{"compound": "the MnP-type NiSi(010) / CsCl-type IrAl(110) junction", "system": "listed from the bottom up, matched at 4:9 surface cells, strained by up to 1.9%, each crystal's close-packed rows turned from the last one's by 9°", "method": "r²SCAN", "remark": "an idealized interface", "interlayer spacing (between the lower NiSi and the upper IrAl) [Å]": 2.12, "minimum distance between Si in the bottom NiSi layer and Al in the top IrAl layer [angstrom]": 2.49, "minimum distance between Si in the bottom NiSi layer and Ir in the top IrAl layer [angstrom]": 2.32, "minimum distance between Ni in the bottom NiSi layer and Al in the top IrAl layer [angstrom]": 2.38, "minimum distance between Ni in the bottom NiSi layer and Ir in the top IrAl layer [angstrom]": 2.53}
{"compound": "α-cristobalite SiO2(101) surface with 4.9 single silanol groups per nm²", "system": "C atom (bonded to 3 H and Al; one of 2 alike) of intact adsorbed AlMe2(OiPr), areal coverage of 0.61 per square nanometer", "method": "PBEsol ΔSCF on r2SCAN+rVV10 geometries", "remark": "its lab check passed, but had no case like this", "C 1s binding energy (referenced to the vacuum level of the adsorbate-free surface, calibrated to one measured line) [eV]": 288.64}
{"compound": "bare (111)-oriented iridium surface", "system": "I atom (bonded to Hf, and to 3 Ir of the surface) of intact adsorbed HfI4, areal coverage of 0.98 per square nanometer", "method": "r2SCAN ΔSCF on r2SCAN+rVV10 geometries", "remark": "not checked against measurements; partly dissociated, with a bond stretched by over 18%; at best metastable, as a reacted form is lower", "BE(I 3d5/2) + Φ(adsorbate-free surface) − BE(I 3d5/2, I bonded to Hf in HfI4 gas) [eV]": -0.76, "I 3d5/2 initial-state shift vs. Hf-bound I in HfI4(g), adsorbate-free surface work function added [eV]": 2.10, "final-state component ΔE_final of the I 3d5/2 shift from I bonded to Hf in HfI4 gas, after addition of the work function of the surface without adsorbate [eV]": -2.86}
{"compound": "wurtzite GaN", "system": "point defect Ga_{N}, charge +3, spin 1/2, about Cs symmetry, nucleus: Ga with 3 N at 1.89 Å, 3.38 Å from the atom with the most spin", "method": "HSE", "remark": "this charge is never the stable one", "⁶⁹Ga quadrupolar coupling constant C_Q [MHz]": 89.8, "η_Q": 0.01, "spin density integrated over the atom's Voronoi cell [electrons]": 0.034, "l = 0 projected spin population in the atom's PAW sphere [electrons]": 0.002, "local p-channel spin population (PAW-sphere projection) [electrons]": 0.008, "N_d↑ − N_d↓ in the atom's PAW sphere [electrons]": 0.002}
{"compound": "Br + Rh system (two neutral atoms in free space)", "system": "lowest-energy state found, classical scattering from the repulsive branch, as a function of c.m. collision energy", "method": "scalar-relativistic PBE0", "remark": "not checked against measurements", "elastic momentum-transfer cross section Q_m at 100 eV [Å²]": 4.50, "elastic momentum-transfer cross section Q_m at 300 eV [Å²]": 2.94, "elastic momentum-transfer cross section Q_m at 1000 eV [Å²]": 1.62, "elastic momentum-transfer cross section Q_m at 3000 eV [Å²]": 0.851}
{"compound": "Co(CH2CHCH2)(CO)3 adsorbed on Co/Si-terminated CoSi(100)", "method": "rev-vdW-DF2", "remark": "this method missed its lab check; some starts fell apart, so it may be short-lived", "E_ads (negative if bound) [eV]": -2.01, "formation energy relative to Co(s), CH4(g), H2O(g) and H2(g) [eV]": 7.04}
{"compound": "the gas-phase reaction Zr(OMe)4(py) → Zr(OMe)4 + pyridine", "system": "py: pyridine", "method": "r2SCAN-D4//PBE0-D3(BJ)", "remark": "not checked against measurements", "bond dissociation enthalpy, ΔH_298 [kJ/mol]": 62.5}
{"compound": "gas-phase dissociation Mo(NtBu) → Mo + NtBu", "method": "PBE0-D3(BJ)//ωB97X-D3(BJ)", "remark": "not checked against measurements; a ground state's spin is unsure", "bond dissociation energy (BDE) at 0 K [eV]": 2.97}
{"compound": "InGaZnO4 with an amorphous structure", "system": "Zn atom (bonded to 4 O; to 5 O without the defect; 2.26 Å from the defect) at an O vacancy holding one H (charge +1; as H on metal; the missing O was bonded to 2 In and 1 Zn; nearest metals In at 2.1 Å, In at 2.1 Å, Zn at 2.3 Å, Ga at 2.9 Å and Zn at 3.1 Å)", "method": "r²SCAN", "remark": "not checked against measurements; a learned potential made the glass; the structure isn't a minimum in HSE06; without the cell's charged background, about 0.2 eV higher per unit of positive charge; with the core hole its sign may differ", "Zn 1s binding energy shift in the initial-state approximation, relative to the Zn mean in the pristine film [eV]": -0.03, "initial-state zinc 1s core-electron binding energy minus that of the same atom without the defect [eV]": 0.47}
{"compound": "an isolated pair of neutral Ca and V atoms", "system": "lowest electronic state found, classical scattering by the repulsive part of the potential, by centre-of-mass energy", "method": "scalar-relativistic PBE0", "remark": "not checked against measurements", "elastic momentum-transfer cross section Q_m at 100 eV [Å²]": 3.24, "elastic momentum-transfer cross section Q_m at 300 eV [Å²]": 1.88, "elastic momentum-transfer cross section Q_m at 1000 eV [Å²]": 0.965, "elastic momentum-transfer cross section Q_m at 3000 eV [Å²]": 0.450}
{"compound": "F-doped (10-11)[1-210] symmetric tilt grain boundary in hcp Ru", "system": "dopant on Ru site, 1.52 dopant atoms/nm²", "method": "LAK + Landauer transport", "remark": "the same calculation in r2SCAN missed its lab check on pure metals' clean boundaries; may not be converged", "change in specific resistance relative to the clean grain boundary [fΩ m²]": 0.244, "areal resistance [fΩ m²]": 0.531, "1 − T̄ (T̄ = mean electron transmission probability) [%]": 46.4, "conductance per area from the Landauer formula [×10¹⁵ S/m²]": 0.8737}
{"compound": "β-Si3N4", "space_group": "P6_3/m, no. 176", "system": "point defect Ba_{Si}, chemical potentials referenced to the elemental phases", "method": "HSE", "remark": "not checked against measurements", "defect formation energy E^f for a mid-gap Fermi level [eV]": 6.04, "thermodynamically stable charge state at E_F = E_VBM + E_g/2 [e]": -2, "E_f(q = -1, E_F = E_VBM) [eV]": 9.58, "E_f(q = -2, E_F = E_VBM) [eV]": 11.81}